crystal  symmetry  system  method  remark  result
SnLa$_{2}$O$_{5}$(001) surface  Pnma  terminated by O over O and Sn, from the bulk band edges  r²SCAN  -  electron affinity (EA) 2.42 eV
quartz (SiO$_{2}$)  P3$_{2}$21  Mg$_\text{Si}$-Sn$_\text{Si}$ pair  HSE  the host may rearrange around Mg_Si–Sn_Si(+2); the host may rearrange around Mg_Si(+1); a lower state of Mg_Si(+1) may be missing  E$_{bind}$ for Fermi energy at the valence band edge (energy released on pairing) 0.71 eV
Ba4Hf3TiO12  Amm2  (100) surface, ending in BaO over TiO2, from the bulk band edges  r²SCAN  -  electron affinity (EA) 0.06 eV
ordered SnTe$_{0.5}$S$_{1.5}$  C2/m  Mn$_\text{Sn}$ center, atomic position 4i: 0.25, 0, 0.5  r2SCAN+rVV10 with HSE06 band edges  -  unpaired electron number in the q = +3 state 4; unpaired electron number in the q = -1 state 2
SnZr$_{8}$(100) surface  I4/mmm  terminated by half a plane of Zr$_{2}$Sn over 3 Zr  r²SCAN  -  Δz of surface Zr (positive away from the slab center) -0.28 Å; Δz of surface Sn (positive away from the slab center) -0.07 Å
Nb$_{3}$TiO$_{6}$  R$\bar{3}$  -  r²SCAN  -  mean atomic volume 13.1 Å3/atom
SrCa3O4  Pm-3m  interstitial Ca, in the growth that favours it most  r2SCAN with HSE06 band edges  further charges may be stable  E$_{form}$ (E$_{F}$ at midgap) 3.48 eV
Ga$_{2}$Ca$_{3}$Si$_{3}$O$_{12}$(110) surface  Ia$\bar{3}$d  terminated by half a plane of O over Ga$_{2}$O$_{2}$, from the bulk band edges  r²SCAN  -  electron affinity (EA) 2.78 eV
GeAtBr  P3m1  -  r2SCAN+rVV10  -  calculated energy band gap of an isolated layer 2.29 eV; calculated minimum vertical band gap of the free-standing layer 2.65 eV
stibioclaudetite (SbAsO3)  P21/c  Ge on As's site, in the growth that favours it most  r2SCAN+rVV10 with HSE06 band edges  further charges may be stable  E$_{form}$ (E$_{F}$ at midgap) 1.51 eV
OsOBrCl  Imm2  -  r2SCAN+rVV10  -  interlayer spacing in the crystal 5.72 Å; minimum interatomic separation between neighbouring layers 3.58 Å
TaP(101) surface  I4$_{1}$md  terminated by P over Ta  r²SCAN  -  work function φ 5.14 eV
RhSi$_{3}$P$_{3}$(100) surface  P2$_{1}$  terminated by Si over P, P, Si and Si  r²SCAN  -  work function φ 5.01 eV
orthorhombic BeSiN$_{2}$(110) surface  -  terminated by BeN over BeN and SiN, from the bulk band edges  r²SCAN  -  ionization potential 7.71 eV
AlGaIr$_{2}$Co$_{2}$Ti$_{2}$(101) surface  P$\bar{4}$m2  terminated by 2 Co over GaAl and, on the other side, terminated by 2 Ti over 2 Ir  r²SCAN  -  γ$_{avg}$ 2.43 J/m^2; mean surface stress (f$_{xx}$ + f$_{yy}$)/2 (tension positive) 1.6 N/m
PtSrSbO$_{6}$(10$\bar{1}$0) surface  P312  terminated by half a plane of SrO$_{2}$ over Pt  r²SCAN  -  work function φ 5.12 eV